Simulation summary

## Al₂In₄Sr₃ (space group C2/m, monoclinic)
DFT-r2SCAN results
D(E) averaged from about 0.2 eV below to about 0.2 eV above E_F: 0.373 states/eV per atom

## PtFe₃ (space group I4/mmm, tetragonal), (100) surface plane, 7.3 Å film
HISS results
remark: doubtful: the run may have ended in a false, metastable or unconverged electronic or spin state
D(E) averaged from about 0.2 eV below to about 0.2 eV above E_F: 0.267 states/eV per atom
spin polarization around the Fermi energy: -7.79 %
largest local magnetic moment (spin contribution): 3.457 Bohr magnetons

## AlNiTh (space group P6̄2m, hexagonal), (101̄0) surface plane, 12.0 Å film
MGGAC results
D(E) averaged from about 0.2 eV below to about 0.2 eV above E_F: 0.625 states/eV per atom

## Sn₄CuNiCa₂ (space group Amm2, orthorhombic), (110) surface plane, 7.8 Å film
DFT-PBEsol results
D(E) averaged from about 0.2 eV below to about 0.2 eV above E_F: 0.630 states/eV per atom

## Mo₅V₂ (space group C2/m, monoclinic)
DFT-HSE06 results
D(E) averaged from about 0.2 eV below to about 0.2 eV above E_F: 0.435 states/eV per atom

## SnCoRhTi (space group F4̄3m, cubic), (110) surface plane, 4.4 Å film
GAM results
remark: not the ground state
D(E) averaged from about 0.2 eV below to about 0.2 eV above E_F: 0.954 states/eV per atom
largest local magnetic moment (spin contribution): 0.146 Bohr magnetons

## PdCo₄Sc₅ (space group P4/mmm, tetragonal), (110) surface plane, 8.7 Å film
DFT-r2SCAN results
D(E) averaged from about 0.2 eV below to about 0.2 eV above E_F: 0.843 states/eV per atom

## Au₂MgCa, (101̄0) slab, about 9 Å thick (on the ordered crystal's own axes), with Pd for the outermost Au
HSEsol results
remark: doubtful
D(E) averaged from about 0.2 eV below to about 0.2 eV above E_F: 0.311 states/eV per atom

## Al₄CuIr₂ (space group R3̄m, rhombohedral), (101̄1) surface plane, 10.8 Å film
HLE17 results
D(E) averaged from about 0.2 eV below to about 0.2 eV above E_F: 0.368 states/eV per atom

## Sc2AgGa2 (space group P4/mbm)
DFT (LDA) results
D(E) averaged from about 0.2 eV below to about 0.2 eV above E_F: 0.681 states/eV per atom

## LaNi4Ge2 (space group I4/mcm), (101) surface, 10.5 Å film
DFT-PBEsol results
D(E) averaged from about 0.2 eV below to about 0.2 eV above E_F: 0.716 states/eV per atom

## Y2ZnIn (space group Fm-3m), (110) surface, 5.1 Å film
DFT-r2SCAN results
D(E) averaged from about 0.2 eV below to about 0.2 eV above E_F: 0.949 states/eV per atom

## L12 Rh₃Ta, (111) surface plane, 8.9 Å film
DFT-r2SCAN results
D(E) averaged from about 0.2 eV below to about 0.2 eV above E_F: 0.973 states/eV per atom

## Rh₄MoZr₅ (space group P4/mmm, tetragonal)
DFT-HSE06 results
D(E) averaged from about 0.2 eV below to about 0.2 eV above E_F: 0.634 states/eV per atom

## TiNaCs₂Br₆ (space group Fm3̄m, cubic), (110) surface plane, 15.4 Å film
DFT-PBEsol results
D(E) averaged from about 0.2 eV below to about 0.2 eV above E_F: 0.655 states/eV per atom
spin polarization around the Fermi energy: 100 %
largest local magnetic moment (spin contribution): 0.983 Bohr magnetons

## PtRh₈ (space group I4/mmm, tetragonal), (100) surface plane, 8.1 Å film
TM results
D(E) averaged from about 0.2 eV below to about 0.2 eV above E_F: 1.718 states/eV per atom